Crystal & Space group & Case & Method & Remark & Result \\
\hline
alpha-Al$_{2}$O$_{3}$ & #167 & Se at the O position, total spin moment of 1 μB in the +3 charge state and 0 μB in the +2 charge state, with a metastable structure in the +3 charge state & DD-r2SCAN & one charge is never the lowest (negative U); such barriers missed their lab check, and real ones can be far lower & classical activation energy for hole capture at charge +2, from the CC diagram 0.13 eV; Marcus-theory energy barrier to hole capture, initial charge +2 0.05 eV \\
amorphous In-Ga-Zn oxide (In:Ga:Zn = 1:2:1) & - & Zn atom (bonded to 4 O at 1.93 to 2.00 Å), defect-free, quenched sample 4 & r2SCAN with semicore states & such values missed their lab check; a learned potential made the glass & ⁶⁷Zn NMR quadrupolar coupling parameter C_Q 29.2 MHz \\
I(ads) on HfSi(210) (Si termination, cell axes b < c < a) & - & - & detailed balance with unit sticking on RPBE//rev-vdW-DF2 & the same calculation in rev-vdW-DF2 missed its lab check on binding energies & base-10 logarithm of the desorption rate constant in s⁻¹ at 200 °C -12.0; base-10 logarithm of the desorption rate constant in s⁻¹ at 300 °C -7.5; base-10 logarithm of the desorption rate constant in s⁻¹ at 400 °C -4.3 \\
gaseous Si(nPr)(OMe)⁺ & - & doublet, cation of: methoxo(propyl)silicon & ωB97X-D3(BJ) & - & r(Si-C) (center to ligand) 1.875 angstrom; distance between Si and O 1.572 angstrom; C–Si–O angle 113 ° \\
H-free a-SiO_xC_y with 9 at.% C (cell composition Si$_{42}$C$_{10}$O$_{64}$) & - & reaction Si-O + NH3 → Si-NH2 + H-O of one molecule with one Si-O bond, with the unreacted molecule near a typical 1.61 Å bond between the Si to be attacked (4 O neighbors) and the leaving O (2 Si neighbors, bond angle 129°) & r2SCAN+rVV10 & the glass is a bond-switching model & Bader charge on Si at the site of attack 3.27 e; net atomic charge of the leaving O from Bader analysis -1.63 e; q$_{Bader}$(N of the molecule) -1.19 e; AIM charge on the hydrogen atom being transferred 0.40 e \\
(2×2)-O_fcc/Ir(111) at θ_O = 0.25 & - & O atom (bonded to C and Mo) of intact adsorbed Mo(CO)6, adsorbed at a surface density of 0.98 × 10¹⁴ per cm² & PBEsol ΔSCF on r2SCAN+rVV10 geometries & its lab check passed, but had no case like this; partly dissociated, with a bond stretched by over 18%; at best metastable, as a reacted form is lower; a bond of the surface opens & E$_{B}$(O 1s) (E$_{F}$ = 0, calibrated to one experimental line) 532.68 eV \\
isolated system of one neutral cadmium atom and one neutral tantalum atom & - & interaction energy as a fraction of the bare internuclear repulsion, lowest state identified & scalar-relativistic r2SCAN & not checked against measurements & screening function at r = 0.9 Å 0.00739; screening function at r = 1 Å 0.00509 \\
the gas-phase reaction InCl2I → InCl2 + I & - & - & a collision-limit estimate on r2SCAN-D4//PBE0-D3(BJ) & not checked against measurements & log10 of an upper bound on the high-pressure rate constant in s⁻¹ at 200 °C -10.6; log10 of an upper bound on the high-pressure rate constant in s⁻¹ at 300 °C -5.8; log10 of an upper bound on the high-pressure rate constant in s⁻¹ at 400 °C -2.5 \\
uncovered (0001) face of cobalt & - & surface Co atom (bonded to 9 Co, and to F of the adsorbate; 0.1 Å above the adsorbate-free surface's top heavy atom; one of 5 alike) beside the adsorbed product of the step MoF6 → MoF5* + F*, adsorbed at a surface density of 1.19 × 10¹⁴ per cm² & r2SCAN ΔSCF on r2SCAN+rVV10 geometries & its lab check passed, but had no case like this; its calibration, in a metal, may not carry over; the product may have lower forms; about the mean of a spin-split line & E$_{B}$(Co 2p3/2) (E$_{F}$ = 0, calibrated to one experimental line) 778.36 eV \\
the aqueous cleavage of the Si-Cl bond of Si(SiH3)3-Cl (a cluster model of silicon after a halogen's etch) by H3PO4 & - & 3 further explicit waters, etchant at 1 mol/L, associative path & ωB97M-V/SMD//B3LYP-D4 & this method missed its lab check; no saddle was found, so a constrained structure stands in for it & relative electronic energy of TS2 (Si-Cl scission, separated reactants as zero) 10.6 kJ mol⁻¹ \\
Y$_{2}$O$_{3}$(111) (bixbyite, Ia-3, fluorinated surface, 3.1 F/nm²) & - & reaction Y* + F* + SiCl4(g) → YCl* + SiFCl3(g) at a top Y atom (originally bonded to 3 O and 3 F), lateral cell area of 1.94 nm² & HSE06-D3(BJ)//r2SCAN+rVV10 & not checked against measurements & ligand-uptake reaction energy -0.61 eV \\
gas-phase dissociation Nb(NtBu)Cl2⁺ → NbCl2 + NtBu⁺ (rearranged) & - & - & ωB97M-V//ωB97X-D3(BJ) & not checked against measurements & 0 K dissociation energy 3.60 eV \\